## clean strained-Si (001) surface (2×1, −1.5% in-plane strain), neutral Sb atom on Si's site, 2.29 nm² cell
r2SCAN+rVV10 results
⟨d(Sb–host)⟩ for the bonds of Sb in the top atomic layer: 2.62 Å
average bond distance ⟨r⟩ to the surrounding host atoms for Sb in the second atomic plane: 2.58 Å
mean length of the Sb atom's bonds to the host (in the third atomic layer (between the dimer rows)): 2.58 Å
mean length of the Sb atom's bonds to the host (in the third atomic layer (under a dimer row)): 2.77 Å
mean length of the Sb atom's bonds to the host (in the fourth atomic layer (between the dimer rows)): 2.57 Å
mean length of the Sb atom's bonds to the host (in the fourth atomic layer (under a dimer row)): 2.54 Å